Calculated properties

Task: estimate the r2SCAN with a full core hole result for an O atom (neighbours Ga at 1.88 Å (which has 3 O), In at 2.05 Å (5 O), In at 2.18 Å (6 O); 2.96 Å from the defect) at an O vacancy (charge 0; the missing O was bonded to 1 In, 1 Ga and 1 Zn; nearest metals Ga at 1.4 Å, Zn at 1.6 Å, In at 2.1 Å, Zn at 3.3 Å and Zn at 3.4 Å) in amorphous InGaZnO_x (In/Ga/Zn molar ratio 5/1/3) (remark: such values missed their lab check; a learned potential made the glass).
Answer: E_onset(with defect) − E_onset(without defect) for the same atom's O K-edge absorption -0.46 eV and shift in the center of gravity of the O K-edge absorption relative to the same atom without the defect 0.11 eV